First-principles data

[revTPSS] SrPtO₃ (strontium platinum oxide) [Cmcm] (remark: doubtful: it includes the strain energy of another functional's geometry): heat of formation = -1.51 eV per atom
[RPA@PBEsol] TaCo₃ intermetallic [I4/mmm] (remark: doubtful: it includes the strain energy of another functional's geometry): heat of formation = -0.08 eV per atom
[r2SCAN] ScPt6Bi [P4/mmm]: heat of formation = -0.56 eV per atom
[PET-OMat-S (machine-learned potential)] Cs₂PbCl₄ (cesium lead chloride) [C2/m]: heat of formation = -1.81 eV per atom